Calculated properties

According to PBEsol on HSE06 geometries, C on Si's site next to S on C's site in 4H-SiC in P63mc (4H polytype, charge +1, spin 1/2, on the hexagonal site of C and the quasi-cubic site of Si, about Cs symmetry, nucleus: C with 4 Si at 1.87 to 1.90 Å, 4.34 Å from the atom with the most spin, mean of 2 alike) has a ¹³C Fermi contact term a of 17.2 MHz, a dipolar part of the ¹³C hyperfine interaction, (A∥ − A_iso)/2 of 1.34 MHz and a Voronoi spin population of the atom of 0.015 electrons.